LDA run on SnPbAg2Cl6 [R3] (remark: doubtful) finished: hole mass (harmonic mean over directions) = 1.519 m_e
PBEsol run on RuNa2O2Cl4 [I4/mmm] (remark: doubtful) finished: hole mass (harmonic mean over directions) = 2.084 m_e
PBEsol run on YIn2Sc3N6 [P2/m] (remark: doubtful) finished: hole mass (harmonic mean over directions) = 0.659 m_e
r2SCAN run on AlLaTe2 [Pm] finished: hole mass (harmonic mean over directions) = 0.179 m_e